Simulation summary

HSE06 hybrid DFT predicts that Sc on the Ta site (Sc<sub>Ta</sub>) in A15 Ta<sub>3</sub>Au (16.7% Sc doping) has a density of states within about 0.4 eV of the Fermi level of 0.637 states/eV per atom. DFT (PBEsol) gives a neutral N interstitial (N<sub>i</sub>) in PtAg<sub>7</sub> [Fm-3m] (supercell size: 32 atoms) a density of states within about 0.4 eV of the Fermi level of 0.280 states/eV per atom. r²SCAN+SOC gives Ga on the Pt site (Ga<sub>Pt</sub>) in Pt<sub>2</sub>Al<sub>3</sub> [P-3m1] (substitution level 1/18) a density of states within about 0.4 eV of the Fermi level of 0.149 states/eV per atom. HSEsol gives Sn<sub>5</sub>Ge<sub>4</sub>Si<sub>3</sub> [Cm] a density of states within about 0.4 eV of the Fermi level of 0.074 states/eV per atom. r²SCAN+rVV10 gives Nb<sub>4</sub>VN<sub>5</sub> [P-6m2] a density of states within about 0.4 eV of the Fermi level of 0.148 states/eV per atom. r²SCAN+rVV10 gives BaMoWO6 [P312] a density of states within about 0.4 eV of the Fermi level of 0.267 states/eV per atom, a spin polarisation near the Fermi level of 99.22 % and a largest spin moment on one atom of 1.569 μB. r2SCAN meta-GGA predicts that TlCoF<sub>6</sub> [R-3] (remark: doubtful: the run may have ended in a false, metastable or unconverged electronic or spin state) has a density of states within about 0.4 eV of the Fermi level of 0.337 states/eV per atom and a spin polarisation near the Fermi level of -99.85 %. DFT (PBEsol) gives Ag on the Ni site (Ag<sub>Ni</sub>) (site 3 of 3) in Co<sub>3</sub>Pd<sub>2</sub>Ni<sub>3</sub> [P3m1] (8.33% Ag doping) a density of states within about 0.4 eV of the Fermi level of 1.179 states/eV per atom, a spin polarisation near the Fermi level of -67.90 %, a net spin moment of the cell of 31.05 μB and a largest spin moment on one atom of 1.875 μB.